Calculated properties

## trigonal GdTiSbO6 (P312)
r2SCAN+U results
remark: the magnetic order is undecided
net magnetic moment μ: 0.78 μB/atom